Calculated properties

monoclinic zirconia, H at an interstitial site next to F at an interstitial site, charge -1, spin 1/2, about C1 symmetry, nucleus: Zr with 7 O at 2.11 to 2.30 Å and 1 H at 2.43 Å, with the most spin
functional: r2SCAN on HSE06 geometries
remark: not checked against measurements; this charge is never the stable one; the sign means little, as η is near 1
CQ(⁹¹Zr): 15.4 MHz